Calculated properties

- rhombohedral TiRuCN (R-3m): N12 theoretical energy band gap 0.00 eV
- Mg3ZnO4 (C2/m), +1.6% biaxial strain in the (010) plane: DFT-PBEsol theoretical energy band gap 3.08 eV
- HfZrPtSe3STe2 (Cm): HSE06+D3(BJ) theoretical energy band gap 0.74 eV
- monoclinic Y2Si3N6 (C2/m): hybrid DFT (HSE06) theoretical energy band gap 3.32 eV
- GeSi3 (R3m): hybrid DFT (HSE06) theoretical energy band gap 1.10 eV
- tetragonal calcium nitride CaN2 (I4/mmm): HSE12 theoretical energy band gap 0.00 eV
- LaAu4 (I4/mmm): HSEsol theoretical energy band gap 0.00 eV
- tetragonal LiZnPO4 (I-4), +1% uniaxial strain along [100], other dimensions held: DD-r2SCANH theoretical energy band gap 8.63 eV
- cubic intermetallic HfNbV4 (F-43m): DFT (r2SCAN) theoretical energy band gap 0.00 eV
- Mg2HfO4 (C2/m), -2.25% biaxial strain in the (100) plane: r2SCAN50 theoretical energy band gap 8.90 eV
- Ge (Pbam): hybrid DFT (HSE06) theoretical energy band gap 0.93 eV
- cubic intermetallic MoRuNiAl (F-43m): hybrid DFT (HSE06) theoretical energy band gap 0.00 eV
- NbSnS2Se2 (P-6m2), at 2 GPa: r2SCAN+D3(BJ) theoretical energy band gap 0.00 eV
- monoclinic ordered Cd0.5Hg0.5SnSe (Pm): HSEsol theoretical energy band gap 0.00 eV
- tetragonal intermetallic PtZnAg2 (P4mm): DFT-PBEsol theoretical energy band gap 0.00 eV
- hexagonal intermetallic Mg3Sc3Cu2 (P-62m): DFT-PBEsol theoretical energy band gap 0.00 eV
- triclinic CF5NS2 (P-1), at 2 GPa: PBE0 theoretical energy band gap 5.14 eV
- hexagonal aluminum cobalt germanide AlCo3Ge2 (P6/mmm), on the lattice of SnCo3Ge2: DFT-PBEsol theoretical energy band gap 0.00 eV
- hexagonal VTaCB (P-6m2), on the lattice of VTaCN: PBEsol+DMFT theoretical energy band gap 0.00 eV
- MoRh3Al2 (P4/mmm): HSE12s theoretical energy band gap 0.00 eV
- trigonal zirconium tin sulfide ZrSnS4 (P3m1), 1 + 1 superlattice: HSE06+D3(BJ) theoretical energy band gap 1.87 eV
- monoclinic KSbTe2 (C2/c): r2SCAN+rVV10 theoretical energy band gap 1.09 eV
- tetragonal beryllium copper gallium selenide Be2CuGaSe4 (I-42m): PBEsol+D3(BJ) theoretical energy band gap 1.59 eV
- Ba4SiGeS4Se4 (Pm), -0.75% uniaxial strain along [010]: DD-RSH-CAM theoretical energy band gap 3.89 eV
- hexagonal scandium aluminum silicide ScAlSi (P-62m): hybrid DFT (HSE06) theoretical energy band gap 0.00 eV
- triclinic CuAgCdSnS2Se2 (P1): DFT (r2SCAN) theoretical energy band gap 0.17 eV
- orthorhombic barium tin sulfide Ba3SnS4 (Pmm2): hybrid DFT (HSE06) theoretical energy band gap 1.41 eV
- cubic zirconium manganese cobalt germanide ZrMnCoGe (F-43m), on the lattice of TiMnCoGe: DFT (r2SCAN) theoretical energy band gap 0.45 eV
- trigonal ordered In0.5Al0.5N (P3m1), -0.5% biaxial strain in the (11-20) plane: DD-PBE0 theoretical energy band gap 2.11 eV [experimental value: In0.5Al0.5N (alloy, wurtzite, P63mc): optical gap = 2.56 eV (film, sputtered on sapphire, degenerate n-type 10^20-10^21 cm-3, Burstein-Moss shifted)]
- monoclinic sodium yttrium bismuth oxide Na2YBiO4 (P2/m), at 5 GPa: HSE12 theoretical energy band gap 3.52 eV
- ScTlGeCl6 (P312): DFT-PBEsol theoretical energy band gap 2.92 eV
- CaLiYIn (F-43m), on the lattice of CaLiScIn: DFT-PBEsol theoretical energy band gap 0.00 eV